{"compound": "(100) ZrTi₃N₄ surface", "space_group": "I4/mmm, No. 139", "system": "slab thickness = 8.6 Å", "method": "DFT-LDA", "electronic density of states near the Fermi level (within about 0.2 eV) [states/eV per atom]": 0.494}
{"compound": "AgAl₃", "space_group": "P4/nmm, No. 129", "method": "DFT-LDA", "electronic density of states near the Fermi level (within about 0.2 eV) [states/eV per atom]": 0.358}
{"compound": "(112̄0) Nb₄AgSnC₂ surface", "space_group": "P6̄m2, No. 187", "system": "slab thickness = 7.9 Å", "method": "TM", "electronic density of states near the Fermi level (within about 0.2 eV) [states/eV per atom]": 0.631}
{"compound": "VTi3C3N", "space_group": "R3m", "system": "(11-20) surface, 7.5 Å film", "method": "HSE", "electronic density of states near the Fermi level (within about 0.2 eV) [states/eV per atom]": 0.251}
{"compound": "Au₃Ag₄", "system": "(001) surface slab, ca. 12 Å thick, outermost silver exchanged for cadmium", "method": "r²SCAN", "electronic density of states near the Fermi level (within about 0.2 eV) [states/eV per atom]": 0.270}
{"compound": "Ti₃MoAl₂", "space_group": "P3̄m1, No. 164", "method": "HSE", "electronic density of states near the Fermi level (within about 0.2 eV) [states/eV per atom]": 0.251}
{"compound": "Sc₂RuIr", "system": "(110) surface slab, ~9 Å thick", "method": "DFT-LDA", "electronic density of states near the Fermi level (within about 0.2 eV) [states/eV per atom]": 0.867}
{"compound": "Cr₂Pt₆B", "system": "(111) surface slab, ca. 14 Å thick, in the ordered crystal's own setting", "method": "HSE12", "electronic density of states near the Fermi level (within about 0.2 eV) [states/eV per atom]": 0.349, "spin polarization P close to the Fermi level [%]": -13.63, "maximum local spin moment [Bohr magnetons]": 3.712}
{"compound": "La₄RuIr", "space_group": "Cmmm, No. 65", "method": "HSE", "electronic density of states near the Fermi level (within about 0.2 eV) [states/eV per atom]": 0.520}
{"compound": "(100) Y₂HfGa₂ surface", "space_group": "P4/mbm, No. 127", "system": "slab thickness = 18.2 Å", "method": "HSE", "electronic density of states near the Fermi level (within about 0.2 eV) [states/eV per atom]": 0.712}
{"compound": "WCo₃Al₂", "space_group": "P4/mmm, No. 123", "method": "LDA (VWN)", "electronic density of states near the Fermi level (within about 0.2 eV) [states/eV per atom]": 0.465}
{"compound": "(101̄0) Mn₂ZnO₆ surface", "space_group": "P3̄1m, No. 162", "system": "slab thickness = 12.4 Å", "method": "vdW-DF-cx", "electronic density of states near the Fermi level (within about 0.2 eV) [states/eV per atom]": 0.294, "spin polarization P close to the Fermi level [%]": 99.87, "maximum local spin moment [Bohr magnetons]": 2.375}